{"compound": "YSc2O4", "space_group": "Pm", "method": "r2SCAN", "maximum local magnetic moment [μB]": 0.21, "μ0M [T]": 0.02, "modulus of the electron spin polarization P(EF) [%]": 13}
{"compound": "HfGe", "space_group": "Pnma", "system": "spin-restricted", "method": "r2SCAN", "mean atomic volume [Å^3/atom]": 18.1}
{"compound": "Ag2ZnGeTe4", "space_group": "I-4", "method": "r2SCAN+rVV10", "equilibrium crystal shape (ECS) elongation": 1.05, "flatness of the crystal's equilibrium form": 1, "average surface energy of the equilibrium crystal shape [J m-2]": 0.43, "formation energy E_f of 5 nm NPs [eV/atom]": -0.078, "sphericity (Wulff construction)": 0.93, "relative area of the {001} form in the equilibrium morphology [%]": 0.0}
{"compound": "FePdSb6", "space_group": "C2/m", "method": "r2SCAN", "net magnetization [μB per atom]": 0.00}
{"compound": "Ni2TiGe", "space_group": "Fm-3m", "system": "(110)-oriented surface", "method": "r2SCAN", "remark": "on (110), next to Ti", "ΔE‡_diss(NH3*, r²SCAN) [eV]": 0.82, "transition-state energy ETS for dissociative adsorption of NH3 (r²SCAN) [eV]": -0.517}
{"compound": "Al(OH)3", "space_group": "P212121", "method": "HSE06", "calculated minimum direct band gap [eV]": 7.93, "mass density [g/cc]": 2.76, "energy above the convex hull of competing phases [meV per atom]": 18, "measured": "Al(OH)3 (gibbsite, P21/c): density 2.441 g/cm³ (at STP)"}
{"compound": "AuSb3", "space_group": "R-3m", "method": "r2SCAN+rVV10", "G-modulus [GPa]": 32, "Young modulus [GPa]": 85}
{"compound": "Pt7Ag3", "space_group": "Amm2", "system": "interstitial Cl", "method": "r2SCAN", "partial atomic volume of a single added Cl atom [Å3]": 31.4, "change in total magnetization of the cell upon insertion of one Cl atom [μB]": 0.00}
{"compound": "InCrO3", "space_group": "R3c", "system": "(11-20) surface", "method": "HSE06, as a correction to r2SCAN+rVV10", "ionisation potential at the HSE06 level [eV]": 6.73, "E_vac − E_CBM (HSE06, most stable face) [eV]": 3.31}
{"compound": "Fe5Ni3", "space_group": "Cmmm", "system": "(221)-oriented surface", "method": "RPBE", "surface energy per unit area [J m-2]": 1.91}
{"compound": "Ag2HgSnTe2Se2", "space_group": "C2", "method": "HSE06", "calculated minimum direct band gap [eV]": 0.52}
{"compound": "BaY2PtO5", "space_group": "P4/mbm", "method": "r2SCAN", "K0 [GPa]": 150}